Computed values

crystal & space group & system & method & calculated band gap [eV] \\
\hline
damiaoite (PtIn$_2$) & - & (3 1 1)-oriented surface, thickness t = 7.7 Å & HSE06 & 0.00 \\
TiNbSi4 & C2/m & (100) surface, 20.4 Å film & HSE12s & 0.00 \\